Compound, Symmetry, Method, Calculated minimum direct band gap [eV]
Rb2Te5, C2/m, evGW0@r²SCAN, 1.624